DFT results

Y2OTe2 (11-20) surface (space group P-6m2, hexagonal), film 6.0 angstroms in thickness | DFT-PBE | valence band maximum below the vacuum level 4.29 eV
Al3PAs2 (100) surface (space group I-4m2, tetragonal), film 4.0 angstroms in thickness | HSE06@PBE | valence band maximum below the vacuum level 6.18 eV
SnBiSbTe4 (space group R3m, rhombohedral), nanosheet, 2-layer-thick film | rev-vdW-DF2 (remark: doubtful) | valence band maximum below the vacuum level 5.04 eV
wurtzite cuprous chloride (11-20) surface (space group P63mc, hexagonal), film 7.4 angstroms in thickness | DFT (LDA) | valence band maximum below the vacuum level 5.55 eV
ordered Ba0.5Sr0.5F2 (11-20) surface (space group R-3m, rhombohedral), film 4.3 angstroms in thickness | DFT-PBEsol | valence band maximum below the vacuum level 6.92 eV
GaSb, (10-10) film, about 11 Å thick | HSE06@PBE | valence band maximum below the vacuum level 4.71 eV
2H-aluminium phosphide (10-10) surface, film 13.4 angstroms in thickness | HSE06@PBE | valence band maximum below the vacuum level 6.16 eV
MgZnO2 (space group P3m1), (11-20) surface, 4.9 Å film | DFT-PBE | valence band maximum below the vacuum level 5.59 eV
magnesium metasilicate (MgSiO3) (space group C2/m, monoclinic), (100) surface, film 12.6 angstroms in thickness | HSE06@PBE | valence band maximum below the vacuum level 9.10 eV
delta-GaSe (space group P63mc), sheet, 1 layer | r2SCAN+D3(BJ) | valence band maximum below the vacuum level 6.06 eV; vs measured: GaSe (phase not stated): ionisation energy = 5.4 eV
AlBN2 (11-20) surface (space group P3m1, trigonal), film 7.1 angstroms in thickness | HSEsol | valence band maximum below the vacuum level 5.82 eV
beta-magnesium diphosphate (110) surface (space group C2/m, monoclinic), film 15.0 angstroms in thickness | DFT-PBE | valence band maximum below the vacuum level 7.33 eV
15R-ZnS (space group R3m), (11-20) surface, 7.6 Å film | DFT-PBEsol | valence band maximum below the vacuum level 6.15 eV; vs measured: ZnS (phase not stated): ionisation energy = 7.5 eV
InBiBr6, nanosheet | HSEsol | valence band maximum below the vacuum level 7.78 eV
low cristobalite (silicon dioxide), (001) surface, film 8.8 angstroms in thickness | DFT (LDA) | valence band maximum below the vacuum level 8.34 eV; vs measured: SiO2 (amorphous): ionisation energy = 9.4 eV
tantalum(V) oxide (Ta2O5) (space group Cmmm, orthorhombic), (010) surface, film 19.3 angstroms in thickness | DFT-r2SCAN | valence band maximum below the vacuum level 5.84 eV